Simulation summary

According to DFT (r2SCAN), triclinic AgAlClBr₃ (P1) has an E_f of -1.22 eV/atom.
According to optB88-vdW, hexagonal HfPdNiAl (P6̄m2) (remark: doubtful: it includes the strain energy of another functional's geometry) has an E_f of -0.71 eV/atom.
At the DFT (r2SCAN) level, hexagonal SrCuSn (P6₃/mmc) shows an E_f of -0.45 eV/atom.
According to rVV10, monoclinic HfZrPtS₆ (Cm) has an E_f of -1.24 eV/atom.
At the DFT (PBEsol) level, monoclinic TiGeO₄ (C2/m) shows an E_f of -2.43 eV/atom.
At the DFT (PBEsol) level, ScAg2GaS4 (P1) shows an E_f of -0.81 eV/atom.
According to hybrid DFT (HSE06), rocksalt InAs (Fm3̄m) has an E_f of -0.09 eV/atom. When InAs (zincblende, F-43m) is measured, the formation enthalpy is -57.7 kJ/mol (300 K).
According to SevenNet-l3i5 (machine-learned potential), L12 MnPt3 (Pm-3m) has an E_f of -0.36 eV/atom.
According to GAM, tetragonal Al₃MoRu₂ (P4/mmm) has an E_f of -0.48 eV/atom.
At the rVV10 level, rhombohedral ordered WS₁.₅Se₀.₅ (R3m) (R3m order with 15% unlike pairs) shows an E_f of -0.78 eV/atom.
According to OFR2, monoclinic TaNi₃ (remark: doubtful: it includes the strain energy of another functional's geometry) has an E_f of -0.36 eV/atom.
According to hybrid DFT (HSE06), rhombohedral CuInSn₆ (R3̄) has an E_f of 0.14 eV/atom.
At the TM level, rhombohedral Al₄BAs₄Sb (R3m) (remark: doubtful: it includes the strain energy of another functional's geometry) shows an E_f of -0.06 eV/atom.
According to hybrid DFT (HSE06), RhCo3Ni2Cu6 (I4/mmm) (remark: doubtful) has an E_f of -0.07 eV/atom.
According to PET-OMat-S (machine-learned potential), trigonal Mn₄Hg₂S₅Se (P3m1) has an E_f of -0.39 eV/atom.
According to DFT (r2SCAN), RbInHf2O6 (P4/mmm) has an E_f of -2.83 eV/atom.
According to DFT (LDA), tetragonal Zr₂FeCo (P4/mmm) (remark: doubtful: it includes the strain energy of another functional's geometry) has an E_f of -0.29 eV/atom.
At the MS-B86bl level, monoclinic Au₃PTe₂S₂ (Pc) (remark: doubtful: it includes the strain energy of another functional's geometry) shows an E_f of 0.04 eV/atom.
According to hybrid DFT (HSE06), tetragonal NaCuHgSiS₄ (I4̄) has an E_f of -0.66 eV/atom.
At the GAM level, orthorhombic MnFe₅PtCo (Amm2) shows an E_f of -0.11 eV/atom.
According to MS-PBEl, monoclinic Ca₂N₂S (C2/c) (remark: doubtful: it includes the strain energy of another functional's geometry) has an E_f of -1.03 eV/atom.
At the DFT (PBEsol) level, hexagonal Hf₅BSn₃ (P6₃/mcm) shows an E_f of -0.61 eV/atom.
At the r2SCAN+rVV10 level, Co3RuNi4Si4 (Cm) (remark: doubtful: it includes the strain energy of another functional's geometry) shows an E_f of -0.45 eV/atom.
According to DFT (LDA), trigonal CdGeGa₂O₅ (P3m1) (remark: doubtful: it includes the strain energy of another functional's geometry) has an E_f of -1.53 eV/atom.